Formula & Theory & Remark & Result \\
\hline
splitting of CH2CO* into co-products CH2* and CO* on the (10-15) face of ruthenium & harmonic transition-state theory on rev-vdW-DF2 & this method missed its lab check on barriers; the saddle is mainly another motion than the bond's breaking & log10 of the forward rate constant in s⁻¹ at 200 °C 6.3; log10 of the forward rate constant in s⁻¹ at 300 °C 7.7; log10 of the forward rate constant in s⁻¹ at 400 °C 8.6; log10 k_b (s⁻¹ per site, unit coverages) at 300 °C 1.3; log10 of the reactive uptake coefficient per gas-surface collision at T = 300 °C 0.0 \\
NH3* + Cl* -> NH2* + HCl* on Mo (111) & harmonic transition-state theory on r2SCAN+rVV10//rev-vdW-DF2 & the same calculation in rev-vdW-DF2 missed its lab check on barriers; freeing the products takes more than this barrier; a reactant or product has no intact minimum & common logarithm of the rate constant of the forward reaction in s⁻¹ per site, at 200 °C and unit coverages -6.4; common logarithm of the rate constant of the forward reaction in s⁻¹ per site, at 300 °C and unit coverages -3.1; common logarithm of the rate constant of the forward reaction in s⁻¹ per site, at 400 °C and unit coverages -0.7 \\